Computed values

At the r2SCAN level, Sr1 Zn3(100) [Pmmn] (d_slab = 10.7 Å) shows a WF of 3.51 eV. According to HSE06, Ca1 Ge3 V1(10-10) [P6_3/mmc] (d_slab = 5.3 Å) (remark: doubtful: it includes the strain energy of another functional's geometry) has a γ_surf of 0.98 J/m^2.